| compound | case | theory | r_Rh–Br (extra reactant–reactant bond) [Å] | order of the additional rhodium-bromine bond between the two reacting species from Mayer analysis | Hirshfeld partial charge summed over the first reactant's atoms [e] |
|---|---|---|---|---|---|
| post-reaction complex of the ligand exchange RhCl₃ + BBr₃ → RhBrCl₂ + BBr₂Cl in the gas phase | multiplicity = 1 | ωB97X-D3(BJ) | 2.58 | 0.50 | -0.21 |